aqueous cleavage of the Si-O bond of Si(CH3)(OH)2-OSiH3 (a cluster model of a low-k organosilicate) by water (helped by NH4⁺), explicit solvation by 3 further H2O, 1 mol dm⁻³ etchant, by an associative mechanism / PBE0-D3(BJ)/SMD//B3LYP-D4 (remark: this method missed its lab check) / largest free energy barrier at 25 °C measured from the reactants or any preceding minimum: 104.0 kJ mol⁻¹ / per-bond log10 TST rate (rate in s⁻¹) for 1 M etchant at T = 25 °C: -5.4
the aqueous cleavage of the Si-O bond of SiF3-OSi(CH3)3 (a cluster model of a silylated oxide or low-k film) by water (helped by H3PO4), 3 further explicit waters, etchant at 1 mol/L, associative path / ωB97M-V/SMD//B3LYP-D4 (remark: this method missed its lab check) / largest free energy barrier at 25 °C measured from the reactants or any preceding minimum: 55.9 kJ mol⁻¹ / per-bond log10 TST rate (rate in s⁻¹) for 1 M etchant at T = 25 °C: 3.0 / decimal logarithm of the second-order Eyring rate coefficient per bond in dm³ mol⁻¹ s⁻¹ at 25 °C and infinite dilution: 3.0
cleavage of the Si–N bond by aqueous F⁻ in the Si(OH)₃-NHCH₃ cluster model of SiCN, 1 M etchant, 3 more waters treated explicitly, associative channel, distinct from the lowest-lying path found / DLPNO-CCSD(T)/CBS//B3LYP-D4 plus ωB97M-V/SMD solvation (remark: this method missed its lab check; ωB97M-V's Si-N barriers are far below those from measured etch rates) / largest free energy barrier at 25 °C measured from the reactants or any preceding minimum: 57.9 kJ mol⁻¹
the aqueous cleavage of the Ge-Ge bond of GeF3-GeH3 (a cluster model of germanium) by HF, 3 further explicit waters, etchant at 1 mol/L, an alternative to the lowest path found, associative path / ωB97M-V/SMD//B3LYP-D4 (remark: this method missed its lab check; ωB97M-V's barriers for Ge and SiGe are far above those from measured etch rates) / largest free energy barrier at 25 °C measured from the reactants or any preceding minimum: 190.2 kJ mol⁻¹